Calculations on LiRhS2 in P-3m1 with DFT (LDA) (remark: doubtful) yield a static dielectric constant of 19. Calculations on CdPb3Se3Te in R3m with DFT-PBEsol yield a static dielectric constant of 27. With DFT-r2SCAN, we obtain for Zn2SiO4-III in Pnma (+1% biaxial strain in the (010) plane) a static dielectric constant of 6. Experiment gives unstrained Zn2SiO4 (willemite) a static permittivity of 6.6 (ceramic, millimeter-wave frequency). Calculations on ordered Mg0.5Zn0.5SiP2 in I-4 with DFT-PBEsol (remark: doubtful) yield a static dielectric constant of 12. Calculations on Ga2AlBAs4 in P-42m with DFT-PBEsol (remark: doubtful) yield a static dielectric constant of 15. Calculations on CaZn4Se4Te in Imm2 (strained +4.5% in shear between [100] and [010]) with DFT-r2SCAN yield a static dielectric constant of 10. With DFT-PBEsol, we obtain for Al2Se5 in I4/m (uniaxial strain ε = +1% along [100]) a static dielectric constant of 20. With DFT-r2SCAN, we obtain for ordered Mg0.5Cd0.25Zn0.25Te in P-4m2 (at 1.5 gigapascals) a static dielectric constant of 9.